DFT results

compound; system; method; remark; Voronoi atomic spin population ρ [electrons]; s-projected spin magnetization within the atom's PAW sphere [electrons]; spin-up minus spin-down p occupation in the atom's PAW sphere [electrons]; d-projected spin magnetization within the atom's PAW sphere [electrons]
Si; substitutional Ni atom, charge -1, spin 1/2, about Cs symmetry, nucleus: Si with 4 Si at 2.36 Å, 5.98 Å from the atom with the most spin, mean of 2 alike; HSE06 hybrid DFT; "not the lowest state that a search found; the ground state is unsure"; 0.023; 0.002; 0.009; 0.001